[rev-vdW-DF2//r²SCAN+rVV10] pristine Cu(111), HfCl4 adsorbed on a full inhibitor layer of pyridine (bound by pyridine → C5H4N* + ½ H2; 4.7 per nm²), 1.48 nm² periodic slab model (remark: not checked against measurements): molecular adsorption energy (negative if bound) = -0.34 eV